Simulation summary

RPBE//rev-vdW-DF2 gives the reaction Co(EtCp)* + H* → Co* + EtCpH* on Co/Si-terminated CoSi2(110) (EtCpH: 1-ethylcyclopentadiene) an activation barrier from the separately adsorbed reactants of 1.10 eV.
LAK on r2SCAN geometries predicts that an O atom (neighbours Zn at 2.04 Å (which has 4 O), Zn at 2.10 Å (4 O), In at 2.15 Å (5 O), In at 2.16 Å (5 O); 3.14 Å from the defect) at an O vacancy with one H 2.0 Å away (charge 0; as H on metal; the missing O was bonded to 2 In and 2 Zn; the metals nearest to the vacant site are In at 2.1 Å, In at 2.2 Å, Zn at 2.2 Å, Zn at 2.4 Å and Zn at 3.4 Å) in amorphous InGaZnO_x (In/Ga/Zn molar ratio 2/1/1) (remark: a learned potential made the glass; it may ionize in a larger cell; this form is never the stable one in HSE06) has a net s spin on the atom (in its PAW sphere) of 0.006 electrons and a net p spin on the atom (in its PAW sphere) of 0.042 electrons.